Calculated properties

Crystal & Space group & Case & Theory & Remark & Result \\
\hline
gaseous bis(1-dimethylamino-2-methyl-2-propoxo)tin (Sn(dmamp)2) & - & Sn atom (bonded to 2 O and 2 N), isolated molecule & r2SCAN on r2SCAN+rVV10 geometries & - & Bader charge of Sn (ground state) 1.25 e; Bader charge of Sn (with the core hole, counting its charge) 1.68 e \\
2-atom rhodium cluster on an unsupported MoS2 monolayer with one out of 16 upper-layer S atoms missing & - & prior to any reaction with the substrate & HSE06+D3(BJ)//r2SCAN+rVV10 & the same calculation in r2SCAN+rVV10 missed its lab check; only one of the forms has an atom in the vacancy; the program warned about an electronic state & energy of the heaped or upright form less the flat-lying form 3.29 eV \\
α-cristobalite SiO2(101) surface with 4.9 single silanol groups per nm² & - & O atom (in BCl3HHfO2; bonded to B and Hf; accepting an H bond from O) of the adsorbed product of the step B-O-H* + HfCl4 → B-O-HfCl3* + HCl (earlier: BCl3 binds at O-H and loses Cl as HCl, then H2O replaces the grafted group's Cl with OH, releasing HCl (twice)), 0.61 nm⁻² coverage & HSE06 ΔSCF on r2SCAN+rVV10 geometries & not checked against measurements; the product may have lower forms & core-level O 1s binding-energy shift (relative to O bonded to 2 H in gaseous H2O) -2.70 eV \\
clean (-111) surface of monoclinic HfO2 & - & ordered monolayer of the thiol C10H5F17S (R-SH → RS* + H*, R = 1H,1H,2H,2H-perfluorodecyl, H* on a surface anion), coverage 3.44 molecules nm⁻², 3 per surface cell & r2SCAN+rVV10 on rev-vdW-DF2 geometries & this kind of calculation missed its lab check; such changes were mostly too negative; protons moved, so the layer isn't quite the equation's product & change in work function on coating (the step in the vacuum level, with no band bending) 0.10 eV \\
α-alumina & R-3c & iron-for-aluminum substitution, charge state +2, 3 unpaired electrons, free-carrier scattering neglected, defect concentration 1 × 10²⁰ cm⁻³, directionally averaged & PBEsol (partly with r2SCAN force constants) + T-matrix and Boltzmann transport & the same calculation in r2SCAN missed its lab check on dopants that give free carriers; leaves out scattering by the defect's spin or reorientation & lattice thermal conductivity at 300 K (with only the defect's mass change) 33.7 W/(m K) \\
the reaction cyclo[C(CH2CH3)CH2CH2CH2CHCH]* → cyclo[C(CH2CH3)CH2CH2CHCHCH]* + H* on Ru(10-11) & - & - & harmonic transition-state theory on r2SCAN+rVV10//rev-vdW-DF2 & the same calculation in rev-vdW-DF2 missed its lab check on barriers & log10 of the forward rate constant in s⁻¹ (200 °C) 12.9; log10 of the forward rate constant in s⁻¹ (300 °C) 12.9; log10 of the forward rate constant in s⁻¹ (400 °C) 13.0; log10 of the backward rate constant in s⁻¹ (300 °C, per site at unit coverages) 6.3 \\
clean W(110) surface & - & Mo(CO)6 adsorbed on a full inhibitor layer of 2,2,6,6-tetramethyl-3,5-heptanedione (enol) (bound by Hthd → C11H19O2* + ½ H2; 1.3 per nm²), slab cell with a surface area of 1.48 nm² & r2SCAN+rVV10 & it binds more strongly between the inhibitors; its electronic state is in doubt & shortest distance from the molecule's O to the surface's W 3.39 Å; height of the precursor's Mo above the undisturbed layer's top heavy atom 2.0 Å; net Bader charge of the adsorbed molecule -0.05 e \\
Al(CH3O)Cl2 surface species on an Al3Ta(110) slab with aluminum termination & - & - & detailed balance with unit sticking on rev-vdW-DF2 & this method missed its lab check on binding energies & log10 of the desorption rate constant in s⁻¹ (200 °C) -11.6; log10 of the desorption rate constant in s⁻¹ (300 °C) -6.5; log10 of the desorption rate constant in s⁻¹ (400 °C) -3.0 \\
near-interfacial oxygen vacancy in the GeO2/Ge(001) system & - & site in the amorphous GeO2 film, 2.5 Å off interface 2, CN = 2 (Ge) & HSE06 & one site in one model; this method missed its lab check & isotropic Ge-73 hyperfine coupling of the atom with the most spin (charge state -1) -579.1 MHz \\
LaF3(0001) slab & - & reaction La* + 3 F* + CO(g) → La vacancy + LaF3(CO)(g) at a top La atom (originally bonded to 9 F), A = 1.33 nm² per surface cell & HSE06-D3(BJ)//r2SCAN+rVV10 & not checked against measurements & overall reaction energy per atom removed 5.54 eV \\
gas-phase dissociative ionization e⁻ + SiMe2(NH2)2 → SiMe2(NH2) + NH2⁺ + 2 e⁻ & - & - & B2GP-PLYP-D3(BJ)//ωB97X-D3(BJ) & not checked against measurements & thermochemical threshold energy at 0 K 15.70 eV \\
monoclinic P21/c ZrO2 doped with 6.25% Ce on the cation sites & - & εxx = εyy = -3% referred to the polar phase's (001) plane, this phase's own lowest-energy orientation, one SQS realization, Zr30Ce2O64 & r2SCAN+rVV10 & the monoclinic phase is strongly distorted & effective coordination number of Ce 6.5; mean bond length of Ce 2.230 Å; effective coordination number of Zr 6.5; mean bond length of Zr 2.117 Å; effective coordination number of O 3.3; mean bond length of O 2.125 Å \\
aqueous conversion of [Mg(C2H3O2)(H2O)5]⁺ (octahedral, singlet, ligand bound by 1 carboxyl O) to [Mg(C2H3O2)(H2O)4]⁺ (octahedral, singlet, ligand bound by 2 carboxyl O) & - & balanced by liquid water; ligand, in any protonation state: acetate & PBE0-D3(BJ)/SMD//B3LYP-D4 with no outer waters & not checked against measurements & standard Gibbs energy change at 25 °C 7.8 kJ/mol \\
gaseous Pd(iPrCp)2 & - & - & ωB97M(2)//PBE0-D3(BJ) & a ground state's spin is unsure & energy of the singlet relative to the triplet -13.9 kJ/mol \\
intermediate of the gas-phase ligand exchange TiCpCl3 + AlH3 → TiHCpCl2 + AlH2Cl & - & S = 0, new bonds formed and old bonds not yet broken & PW6B95-D3(BJ)//ωB97X-D3(BJ) & not checked against measurements & enthalpy at 298 K relative to the separated reactants -98.4 kJ/mol \\
unsupported (100) thin film of I41/amd anatase TiO2 with a thickness of 8 metal-atom layers & - & clean slab with optimized in-plane lattice vectors, areas as cleaved & one-shot HSE06 on r2SCAN+rVV10 orbitals and geometries & not checked against measurements; one-shot gaps come out too wide in this compound; the k-mesh can miss a band edge & electron affinity (from the bulk band edge, mean of both faces) 4.01 eV \\
O at an interstitial site in amorphous In-Ga-Zn oxide (In:Ga:Zn = 4:2:3 at. ratio) & - & avg. over sites & r2SCAN & a learned potential made the glass; not checked against measurements, and a related check on crystals missed & transition level above valence band (0/-2) 0.51 eV \\
single oxygen vacancy with 2 extra Cl near the amorphous SiO2/amorphous InGaZnO4 heterointerface (model 2) & - & 1.2 angstroms inside the InGaZnO4 (amorphous) from interface 1 & HISS & one site in one model; shallow levels aren't counted; includes a wider rearrangement of the stack & stable charge with the Fermi level at the VBM of amorphous InGaZnO4 2 e; stable charge with the Fermi level at the CBM of amorphous InGaZnO4 0.00 e \\
one H2O molecule on free-standing monolayer h-BN with a divacancy & - & in its physisorption well & r2SCAN+rVV10 & the molecule can also react with the sheet & calculated gap between the filled and empty levels at Γ (in a periodic sheet of 70 atoms) 2.05 eV \\
amorphous 1:1:2 indium-gallium-zinc oxide & - & 12 non-hydroxyl O atoms (those within 4 Å of the defect) at interstitial H (charge +1; as a hydroxyl; nearest metals Ga at 2.3 Å, Zn at 2.4 Å, Ga at 2.7 Å, Zn at 2.9 Å and Ga at 3.6 Å) & r2SCAN & not checked against measurements; a learned potential made the glass; without the cell's charged background, about 0.2 eV higher per unit of positive charge & mean initial-state O 1s binding-energy shift (relative to the same atoms without the defect) 0.00 eV \\
Ga2O3 in the amorphous phase & - & nearest metal to an H on metal at an O vacancy holding one H (charge +1) & HSE06 ΔSCF on r2SCAN geometries & not checked against measurements; a learned potential made the glass; without the cell's charged background, about 0.2 eV higher per unit of positive charge; some sites include a lasting rearrangement of the glass & core-level Ga 2p binding-energy shift (relative to its element's mean in the defect-free film, mean over 12 sites where that is Ga) 0.17 eV; core-level Ga 2p binding-energy shift (relative to its element's mean in the defect-free film, lowest of 12 sites where that is Ga) -0.38 eV; core-level Ga 2p binding-energy shift (relative to its element's mean in the defect-free film, highest of 12 sites where that is Ga) 0.63 eV; core-level Ga 2p binding-energy shift (relative to its element's mean in the defect-free film, mean over the 5 sites where it's bonded to 3 O and 1 H) 0.09 eV; core-level Ga 2p binding-energy shift (relative to its element's mean in the defect-free film, mean over the 7 sites where it's bonded to 4 O and 1 H) 0.23 eV \\
sinoite (disilicon dinitride oxide) & - & potassium interstitial defect & DD-RSH-CAM & this charge state isn't settled & distance from the K atom to its nearest neighbour, O (charge -1) 2.45 Å; distance from the K atom to its nearest neighbour, O (charge -2) 2.47 Å; distance from the K atom to its nearest neighbour, O (charge -3) 2.49 Å \\
gas-phase reaction As(OEt)3 → As(OEt)2 + OEt & - & - & a collision-limit estimate on PBE0-D3(BJ) & not checked against measurements & log10 of an upper bound on the high-pressure rate constant in s⁻¹ (200 °C) -13.2; log10 of an upper bound on the high-pressure rate constant in s⁻¹ (300 °C) -7.3; log10 of an upper bound on the high-pressure rate constant in s⁻¹ (400 °C) -3.1 \\
6-atom Co nucleus on an Ag(111) substrate & - & prior to any reaction with the substrate & RPBE & the same calculation in r2SCAN+rVV10 missed its lab check & energy of the heaped or upright form less the flat-lying form -0.35 eV \\
aqueous etch step in which H2O cleaves the Si-Si bond of SiH(GeH3)2-SiH3 (cluster model of SiGe) & - & pure water, 3 explicit water molecules added, direct reaction, no adduct formed & ωB97M-V/C-PCM//B3LYP-D4 & this method missed its lab check; the change with temperature is unreliable & log10 of the Eyring rate per bond in s⁻¹ (80 °C, in pure water) -12.0; log10 of the Eyring rate per bond in s⁻¹ (160 °C, in pure water) -8.8 \\
HfSiO4 glass & - & one triplet O2 molecule, bottleneck in one amorphous cell, ringed by 3 Hf, 4 Si and 7 O atoms, centred 1.88 Å from the closest atom of the unperturbed matrix, shortest contact d(O–O) = 2.37 Å & rev-vdW-DF2 on r2SCAN+rVV10 geometries & not checked against measurements; a learned potential made the glass; bonds of the glass change; the search can miss sites where the gas takes an electron or reacts; the energy may include a settling of the glass & barrier to permeation (highest point of the easiest path through the glass, relative to the free gas) 1.60 eV; barrier to diffusion (highest point of the easiest path through the glass, relative to the lowest site) 1.64 eV \\
the gas-phase silylation TaCl5 + SiH4 → Ta(SiH3)Cl4 + HCl & - & - & CCSD(T)//ωB97X-D3(BJ) & not checked against measurements; its basis overbinds saddles with such heavy atoms, so the barrier is probably too low & activation enthalpy at 298 K (from separated reactants, singlet path) 145.5 kJ/mol \\
SiC (silicon carbide) & F-43m & Sc substituting for Si at the (111) coherent twin boundary, rotational twin, charge state -1 & HSE06 on r2SCAN geometries & not checked against measurements & segregation energy (on the site nearest the fault plane, negative if bound, from the side of the polar fault on which the guest's energy is lower) 0.018 eV; segregation energy (on the lowest site near the fault, negative if bound, from the side of the polar fault on which the guest's energy is lower) -0.137 eV \\
gaseous Pd(CO)3 & - & name: tricarbonylpalladium & binary-encounter-Bethe (BEB) theory on Hartree-Fock orbitals with an ωB97M-V threshold & not checked against measurements; Hartree-Fock's electronic state may differ from DFT's & peak total electron-impact ionization cross section 13.1 Å²; electron energy at the peak of the ionization cross section 94 eV \\
Ir on free-standing 1L h-BN with a V_B under +4% biaxial strain (tensile) & - & - & RPBE on r2SCAN+rVV10 geometries & the same calculation in r2SCAN+rVV10 missed its lab check & binding energy (at its deepest site, against the free atom, positive if bound) 8.61 eV; energy relative to the free atom (at the transition state for passing through) -7.31 eV; energy relative to an adatom on the pristine sheet (at its deepest site) -7.84 eV; energy relative to an adatom on the pristine sheet (at the transition state for passing through) -6.54 eV \\
(La, Ta) co-doped monoclinic HfO2 (P21/c) with 12.5% La and 12.5% Ta on the cation sites & - & 0 GPa, Hf24La4Ta4O64 quasirandom supercell, single configuration & r2SCAN+rVV10 & not checked against measurements; the polar phase is strongly distorted & energy relative to the polar Pca21 phase 0.3 meV per formula unit \\
N_O in low-density a-InGaZnO4 (5.53 g/cm³) & - & O site, original bond lengths 1.83 Å (Ga), 1.98 Å (Zn), 2.16 Å (In), 2.49 Å (Zn) & HSE06 (relaxed in HSE06) & a learned potential made the glass; not checked against measurements, and a related check on crystals missed; one site in one model & reaction energy of filling the O vacancy (negative if favourable) (from ½N2, charge 0 when empty and -1 when filled, Fermi level at the conduction band minimum) -0.05 eV; reaction energy of filling the O vacancy (negative if favourable) (from ½N2, charge +2 when empty and -1 when filled, Fermi level at the conduction band minimum) -1.08 eV \\